Calculated properties

Calculations on (Sn_Ga + H) near the a-SiO2/a-InGaZnO4 interface (model 2) (2.5 Å into the amorphous InGaZnO4 from interface 1) with HISS (remark: one site in one model; includes a wider rearrangement of the stack; not checked against measurements) yield a passivation reaction energy referenced to H2 molecules, with the Fermi level at mid-gap of amorphous InGaZnO4 (negative = exothermic) of -1.40 eV.